Computed values

At the PBEsol level, K2AlBZrO6 (space group R3m, #160) (remark: doubtful: it includes the strain energy of another functional's geometry) shows an energy of mixing from K2B2ZrO6 and K2Al2ZrO6 in the R-3m structure of 27.81 meV/atom.